BeAlGaTe4 (P1), 2 + 2 superlattice / HSE06 / formation enthalpy: -0.50 eV per atom
Mo2AsP (Pmm2), 3 + 3 superlattice / MACE-MPA-0 (machine-learned potential) / formation enthalpy: -0.42 eV per atom